Simulation summary

formula & case & theory & remark & reverse barrier referenced to the products adsorbed separately [eV] \\
\hline
SiH$_3$CH$_3$(ad) → SiH$_2$CH$_3$(ad) + H(ad) on Co/Si-terminated CoSi(100) precovered with 8.5 × 10¹⁴ Cl atoms/cm² & 1.17 nm² cell & RPBE//rev-vdW-DF2 & the surface itself rearranges; the layer rearranges into a higher form than its reference, and a lower one may exist & 0.62 \\
the reaction HCOOH* → COOH* + H* on Rh(111) precovered with 1.9 (Cp) per nm² & 1.57 nm² cell & optB88-vdW//rev-vdW-DF2 & the same calculation in rev-vdW-DF2 missed its lab check on clean surfaces' barriers & 1.09 \\